Calculated properties

formula; space group; method; remark; result
Nb10C7; #12; HSE06; doubtful: it includes the strain energy of another functional's geometry; ΔHf -0.71 eV/atom
Ga4AlN3P2; #5; PBEsol; -; cell volume per atom 14.3 Å3/atom
BiGaO2S; P4mm; DD-PBE0; -; "calculated widest band gap in the vicinity of the Fermi level 2.320 eV; calculated gap between the highest occupied and lowest unoccupied levels 2.320 eV"
La2NiS; #63; PBEsol; -; "DOS within ~0.2 eV of EF 0.740 states/eV per atom; VRH shear modulus G 26.14 GPa; Hill Young's modulus EH 68.97 GPa; Poisson's ratio (Voigt–Reuss–Hill average) 0.319; longitudinal wave velocity of the polycrystalline aggregate 3.909 km/s; transverse sound velocity vt of the polycrystalline aggregate 2.015 km/s"